Simulation summary

yttrium aluminum garnet (Al5Y3O12), point defect Au_{Y} | DD-RSH-CAM | distance from the Au atom to its nearest neighbour, O (charge -1) 2.21 Å | displacement of the Au atom from the lattice site (charge -1) 0.11 Å | distance from the Au atom to its nearest neighbour, O (charge -2) 2.47 Å | displacement of the Au atom from the lattice site (charge -2) 0.01 Å
tetragonal HfO2 (P42/nmc), point defect Au_{i} | HSE06 hybrid DFT (remark: the guest may have taken a host atom's site; this charge state isn't settled) | distance from the Au atom to its nearest neighbour, O (charge -2) 2.44 Å
monoclinic WO3 (P21/c), point defect Au_{W} | DD-RSH-CAM (remark: this charge state isn't settled) | distance from the Au atom to its nearest neighbour, O (charge +1) 1.92 Å | displacement of the Au atom from the lattice site (charge +1) 0.69 Å | distance from the Au atom to its nearest neighbour, O (charge 0) 1.90 Å | displacement of the Au atom from the lattice site (charge 0) 0.70 Å | distance from the Au atom to its nearest neighbour, O (charge -3) 1.93 Å | displacement of the Au atom from the lattice site (charge -3) 0.31 Å
alpha-quartz GeO2, point defect Au_{i} | DD-RSH-CAM | distance from the Au atom to its nearest neighbour, O (charge +4) 1.91 Å | distance from the Au atom to its nearest neighbour, O (charge +3) 1.90 Å | distance from the Au atom to its nearest neighbour, O (charge +2) 2.02 Å | distance from the Au atom to its nearest neighbour, O (charge +1) 2.05 Å | distance from the Au atom to its nearest neighbour, Ge (charge -1) 2.29 Å
ordered Hf0.5Zr0.5O2 (P21), point defect Au_{Hf}, atomically ordered alloy | HSE06 hybrid DFT | distance from the Au atom to its nearest neighbour, O (charge -2) 2.07 Å | displacement of the Au atom from the lattice site (charge -2) 0.27 Å | distance from the Au atom to its nearest neighbour, O (charge -3) 1.98 Å | displacement of the Au atom from the lattice site (charge -3) 1.07 Å